{"formula": "AgInSe₂", "sg": "R3̄m", "case": "Be substitutional on In (BeIn), 1 in every 7 substituted", "xc": "r²SCAN", "substitution energy E_sub [eV]": 1.0}
{"formula": "Nb2Fe", "sg": "I4/mcm", "case": "Co substituting for Fe, 1 in 8", "xc": "MS-PBEl", "remark": "doubtful: it includes the strain energy of another functional's geometry", "substitution energy E_sub [eV]": -0.5}
{"formula": "trigonal GeBi4Te7", "sg": "No. 164", "case": "Ir on the Bi site (site 2 of 2), 1 in 12", "xc": "PET-OMat-S (machine-learned potential)", "remark": "doubtful: it includes the strain energy of another functional's geometry", "substitution energy E_sub [eV]": 0.9}
{"formula": "ZrTiSe₄", "sg": "P2/m", "case": "Re substitutional on Ti (ReTi), 1 in every 4 substituted", "xc": "HSE06+D3(BJ)", "substitution energy E_sub [eV]": 3.6}